compound	symmetry	system	method	WF [eV]
UPb	I41/amd	(101) surface, ending in U over Pb	r²SCAN	3.14